First-principles data

## SnPt2Se6 in C2/m, sheet, 1 layer
PBE+D3(BJ) results
mean nearest-neighbor separation: 2.538 Å
distance between the outermost atomic planes: 3.053 Å
cell parameter a: 3.747 Å
unit-cell edge length b: 19.35 Å

## Cd2STe in P3m1, No. 156, (11-20) facet, t_film = 6.5 Å
LDA results
mean nearest-neighbor separation: 2.529 Å
film thickness t from the outermost nuclear positions: 4.977 Å
minimum interatomic distance: 2.431 Å

## In4GaAs2Sb3 in R3m, No. 160, (11-20) facet, t_film = 4.4 Å
PBEsol results
mean nearest-neighbor separation: 2.640 Å
film thickness t from the outermost nuclear positions: 3.149 Å
minimum interatomic distance: 2.591 Å

## Mg-In compound MgIn3 in I4/mmm, No. 139, (100) facet, t_film = 4.6 Å
PBE results
mean nearest-neighbor separation: 3.200 Å
film thickness t from the outermost nuclear positions: 2.734 Å
minimum interatomic distance: 3.195 Å

## Sn2CGe in P3m1, (11-20) surface, 7.9 Å film
PBE results
mean nearest-neighbor separation: 2.291 Å
film thickness t from the outermost nuclear positions: 7.476 Å
minimum interatomic distance: 2.108 Å

## platinum telluride (Pt3Te2) in I4/mmm, No. 139, free-standing 2D crystal, 3-layer stack
PBE+D3(BJ) results
mean nearest-neighbor separation: 2.646 Å
distance between the outermost atomic planes: 21.61 Å
mean interlayer d-spacing: 8.217 Å

## PtNi2 in Immm, (001) surface, 11.6 Å film
PBEsol results
mean nearest-neighbor separation: 2.501 Å
film thickness t from the outermost nuclear positions: 10.05 Å
minimum interatomic distance: 2.484 Å

## Mn-Au compound MnAu2 in I4/mmm, No. 139, (001) facet, t_film = 12.9 Å
PBEsol results
mean nearest-neighbor separation: 2.736 Å
film thickness t from the outermost nuclear positions: 11.42 Å
minimum interatomic distance: 2.726 Å

## zirconium rhenium silicide (ZrReSi) in P-62m, No. 189, (10-10) facet, t_film = 6.0 Å
PBEsol results
mean nearest-neighbor separation: 2.550 Å
film thickness t from the outermost nuclear positions: 4.581 Å
minimum interatomic distance: 2.406 Å

## vanadium cobalt silicide (VCoSi) in Pnma, No. 62, (100) facet, t_film = 5.9 Å
PBEsol results
mean nearest-neighbor separation: 2.290 Å
film thickness t from the outermost nuclear positions: 5.668 Å
minimum interatomic distance: 2.217 Å

## thallium bismuth sulfide (TlBiS2) in R-3m, No. 166, (11-20) facet, t_film = 4.1 Å
PBEsol results
mean nearest-neighbor separation: 2.655 Å
film thickness t from the outermost nuclear positions: 2.446 Å
minimum interatomic distance: 2.540 Å

## indium gallium antimonide (InGaSb2) in P3m1, No. 156, (11-20) facet, t_film = 9.1 Å
PBE results
mean nearest-neighbor separation: 2.724 Å
film thickness t from the outermost nuclear positions: 7.629 Å
minimum interatomic distance: 2.655 Å

## GaAlAs2 in P3m1, (11-20) surface, 10.0 Å film
PBEsol results
mean nearest-neighbor separation: 2.441 Å
film thickness t from the outermost nuclear positions: 8.436 Å
minimum interatomic distance: 2.406 Å

## cadmium manganese sulfide (Cd2MnS3) in Imm2, No. 44, (010) facet, t_film = 18.1 Å
PBEsol results
mean nearest-neighbor separation: 2.413 Å
film thickness t from the outermost nuclear positions: 16.29 Å
minimum interatomic distance: 2.345 Å

## silver thallium selenide (AgTlSe) in Pnma, No. 62, (010) facet, t_film = 11.5 Å
r2SCAN results
mean nearest-neighbor separation: 2.770 Å
film thickness t from the outermost nuclear positions: 9.805 Å
minimum interatomic distance: 2.493 Å

## Cu-Sn compound Cu3Sn, thin (0001)-oriented layer, ~8 Å thick, outermost Sn replaced by Ir
PBEsol results
mean nearest-neighbor separation: 2.564 Å
distance between the outermost atomic planes: 6.363 Å
nearest-neighbour distance from a substitution site to the rest of the slab: 2.544 Å